Computed values

[r2SCAN with a full core hole] Ga-Zn-O in the amorphous phase (Ga:Zn at. ratio 1:2), O atom (neighbours Ga at 1.92 Å (which has 5 O), Zn at 1.93 Å (4 O), Zn at 1.95 Å (4 O), Zn at 2.39 Å (5 O)), quenched, defect-free, sample ID 1, 1 eV broadening applied, energy calibrant: measured ZnO peak (remark: not checked against measurements; a learned potential made the glass): absolute height of the 1st of 2 peaks in the oxygen K-edge absorption spectrum = 1.17 Mb, O K-edge XAS intensity at the top of peak 2 of 2 (as a cross section) = 0.43 Mb
[r2SCAN with a full core hole] low-density non-crystalline InGaZnO₄ (mass density 5.24 g/cm³), O atom (neighbours Ga at 1.86 Å (which has 4 O), Zn at 1.99 Å (5 O), Zn at 2.06 Å (5 O), In at 2.34 Å (6 O)), quenched, defect-free, sample ID 5, 1 eV broadening applied, energy calibrant: measured ZnO peak (remark: not checked against measurements; a learned potential made the glass): absolute height of the 1st of 2 peaks in the oxygen K-edge absorption spectrum = 1.10 Mb, O K-edge XAS intensity at the top of peak 2 of 2 (as a cross section) = 0.89 Mb
[LAK with a full core hole on r2SCAN geometries] amorphous In-Zn oxide (In:Zn = 2:1), O atom (neighbours In at 2.09 Å (which has 5 O), In at 2.17 Å (5 O), In at 2.19 Å (6 O), In at 2.35 Å (6 O)), defect-free, quenched sample 7, 1 eV broadening, energy scale calibrated to ZnO's measured peak (remark: not checked against measurements; a learned potential made the glass): absolute height of the 1st of 3 peaks in the oxygen K-edge absorption spectrum = 1.18 Mb, O K-edge XAS intensity at the top of peak 2 of 3 (as a cross section) = 0.68 Mb, O K-edge XANES peak cross-section (peak 3 of 3) = 0.54 Mb
[r2SCAN with a full core hole] Ga-Zn-O in the amorphous phase (Ga:Zn at. ratio 1:5), O atom (neighbours Ga at 1.88 Å (which has 4 O), Zn at 1.99 Å (4 O), Zn at 2.00 Å (4 O), Zn at 2.08 Å (5 O)), quenched, defect-free, sample ID 5, 1 eV broadening applied, energy calibrant: measured ZnO peak (remark: not checked against measurements; a learned potential made the glass): absolute height of the 1st of 3 peaks in the oxygen K-edge absorption spectrum = 1.25 Mb, O K-edge XAS intensity at the top of peak 2 of 3 (as a cross section) = 1.12 Mb, O K-edge XANES peak cross-section (peak 3 of 3) = 0.46 Mb
[r2SCAN with half a core hole] amorphous Ga-Zn oxide (Ga:Zn = 1:1), O atom (neighbours Ga at 1.84 Å (which has 4 O), Ga at 1.86 Å (4 O), Zn at 1.98 Å (4 O)), defect-free, quenched sample 7, 1 eV broadening, energy scale calibrated to ZnO's measured peak (remark: not checked against measurements; a learned potential made the glass): absolute height of the 1st of 2 peaks in the oxygen K-edge absorption spectrum = 0.90 Mb, O K-edge XAS intensity at the top of peak 2 of 2 (as a cross section) = 1.41 Mb
[LAK with a full core hole on r2SCAN geometries] In-Zn-O in the amorphous phase (In:Zn at. ratio 1:3), O atom (of a hydroxyl; neighbours Zn at 2.01 Å (which has 4 O), Zn at 2.01 Å (5 O), Zn at 2.04 Å (4 O); H at 0.971 Å; 0.97 Å from the defect) at interstitial H (charge +1; as a hydroxyl; nearest metals Zn at 2.2 Å, Zn at 2.3 Å, Zn at 2.5 Å, Zn at 2.7 Å and Zn at 2.7 Å), broadening width 1 eV, energies corrected to reproduce the experimental peak in ZnO (remark: not checked against measurements; a learned potential made the glass): absolute height of the 1st of 2 peaks in the oxygen K-edge absorption spectrum = 1.21 Mb, O K-edge XAS intensity at the top of peak 2 of 2 (as a cross section) = 0.50 Mb
[r2SCAN with a full core hole] amorphous indium gallium zinc oxide with an atomic ratio of In:Ga:Zn = 3:2:1, O atom (neighbours Ga at 1.90 Å (which has 4 O), Ga at 1.99 Å (4 O), In at 2.26 Å (6 O), In at 2.41 Å (6 O)), quenched, defect-free, sample ID 3, 1 eV broadening applied, energy calibrant: measured ZnO peak (remark: not checked against measurements; a learned potential made the glass): absolute height of the 1st of 2 peaks in the oxygen K-edge absorption spectrum = 1.25 Mb, O K-edge XAS intensity at the top of peak 2 of 2 (as a cross section) = 1.05 Mb
[r2SCAN with a full core hole] amorphous indium gallium zinc oxide with an atomic ratio of In:Ga:Zn = 2:3:1, O atom (of a hydroxyl; neighbours Ga at 1.93 Å (which has 4 O), Ga at 2.17 Å (5 O); H at 0.971 Å; 0.97 Å from the defect) at interstitial H (charge +1; as a hydroxyl; nearest metals Ga at 2.4 Å, Ga at 2.7 Å, Ga at 2.7 Å, Ga at 3.4 Å and In at 3.5 Å), broadening width 1 eV, energies corrected to reproduce the experimental peak in ZnO (remark: not checked against measurements; a learned potential made the glass): absolute height of the 1st of 2 peaks in the oxygen K-edge absorption spectrum = 2.03 Mb, O K-edge XAS intensity at the top of peak 2 of 2 (as a cross section) = 0.87 Mb